K3Ta2PO9 (space group P-3m1) by r2SCAN+D3(BJ)-ATM → calculated lowest direct bandgap 3.092 eV
YScCu (space group I4mm, #107) by OFR2 → atomic volume 21.9 Å^3/atom